* ordered Cu2HgSi0.5Ge0.5S4 in #6, +0.5% uniaxial strain along [100]: optB88-vdW calculated smallest valence-to-conduction band gap at the same k-point 0.292 eV
* ordered MoSe1.5Te0.5 in #187: r²SCAN+D3(BJ) enthalpy of formation -0.62 eV atom⁻¹
* CsKMgSe2 in #119: r²SCAN (remark: doubtful) directionally averaged hole effective mass (harmonic mean) 2.091 m_e
* ordered Hf0.75Zr0.25S2 in #10: HSE06 average distance from the S site to its 3 nearest neighbors 2.535 Å
* K4AuCl3 in Pm-3m: AM05 V/N 33.7 A^3/atom
* ordered Hg0.25Mg0.5Zn0.25Se0.25Te0.75 in #38: LDA V/N 30.0 A^3/atom
* HfRuVSi2 in #119: PBEsol+SOC N(E) within ~0.2 eV of E_F 1.010 states/eV per atom, maximum spin magnetic moment on a single atom 0.531 Bohr magnetons, largest absolute orbital contribution to an atom's magnetic moment 0.013 Bohr magnetons
* Hg3Sn2Se2Te3 in #160: MACE-MPA-0 (machine-learned potential) lowest zone-centre optic mode frequency (negative when imaginary) -39.85 cm^-1
* Pt5Tl in #65: HSE06 (remark: without LO-TO splitting) highest phonon wavenumber at q = 0 (without LO–TO splitting) 175 cm^-1
* Ga2AlNSb2 in #156: LDA (remark: without LO-TO splitting) highest phonon wavenumber at q = 0 (without LO–TO splitting) 589 cm^-1
* CsKLiInCl6 in #156: r²SCAN+D3(BJ)-ATM conduction-band effective mass 0.69 m_e
* Cs2Se2O5 in P1: SevenNet-l3i5 (machine-learned potential) arithmetic mean of the Voigt and Reuss shear moduli 3.48 GPa, Hill-averaged Young's modulus 9.27 GPa, Poisson's ratio (Hill) 0.332, isotropic aggregate V_P 2.031 km s⁻¹, transverse acoustic velocity v_T in polycrystalline form 1.018 km s⁻¹, Debye temperature (elastic) 112.3 K